r2SCAN meta-GGA gives the La-Ga-Pb compound La3Ga14Pb2 [I4/mmm] a formation energy per atom of -0.42 eV per atom.
r2SCAN meta-GGA predicts that LiPdAl2 [Fm-3m] has a calculated energy band gap of 0.00 eV.
r2SCAN+rVV10 predicts that the (21-31) face of cadmium zinc tin nitride (CdZn2Sn3N6) [P31m] (remark: may be polar) has a specific surface energy of 1.52 J m-2.
r2SCAN meta-GGA gives CoGe3As6 [P-31m] (non-spin-polarized) a crystal density of 5.44 g/cm^3, an atomisation energy per atom of 3.25 eV per atom and a density of states at the Fermi level of 0.438 per eV per atom.
band alignment (HSE06, as a correction to r2SCAN) gives the (010) face of orthorhombic perovskite GdGaO3 (against: GaN) (remark: about 0.6 eV less on a face of like energy) a minimum carrier injection barrier from GaN at the lowest-energy surface in HSE06 of 1.21 eV.
r2SCAN meta-GGA predicts that zirconium ruthenium osmium boride (Zr3Ru2OsB3) [P2/m] has a shear modulus of 150 GPa and an elastic modulus of 372 GPa.
r2SCAN+rVV10, for the best-conducting or the mean polarisation gives BaLuYSn2Se [Pmmn] (wavelength: 633, thickness: 10) (remark: above a zero of ε1 at 1.23 eV that is too damped to count) a ħω_p of the lowest plasmon (most conductive polarisation or polarisation average) of 12.44 eV.
DFT-LDA gives vanadium gold carbide (V36Au12C25) [P31m] (compare: mixture) a LDA equilibrium volume of 10.71 Å³/atom and an E_form calculated within the LDA of -0.522 eV per atom.
r2SCAN meta-GGA gives the (20-21) face of Sc-Os-Be-Al compound ScOs3Be2Al6 [P6/mmm] a specific surface energy of 1.74 J m-2.
r2SCAN meta-GGA predicts that CsThCo4Ge2P2 [P4/mmm] has a crystal density of 6.97 g/cm^3, an energy above the convex hull of competing phases of 74 meV/atom, an atomisation energy per atom of 4.52 eV per atom and a density of states at the Fermi level of 0.33 per eV per atom.
r2SCAN meta-GGA predicts that lithium tin telluride (Li3Sn7Te10) [P4/mmm] has a formation energy per atom of -0.42 eV per atom.
r2SCAN meta-GGA gives Al2Hf4N3 [P-3m1] a magnetization M of 0.00 μB per atom.
r2SCAN meta-GGA gives the Co-Fe-Al compound Co2FeAl [P4/mmm] a K_0 of 202 GPa.
r2SCAN meta-GGA predicts that the (301) surface of SiS2 [I-42d] (remark: may be polar) has a specific surface energy of 0.32 J m-2.
r2SCAN meta-GGA predicts that Sr5Hf2N6 [C2/m] has a calculated energy band gap of 1.74 eV.
r2SCAN meta-GGA gives the La-Pd compound LaPd2 [P4/nmm] a magnetization M of 0.00 μB per atom.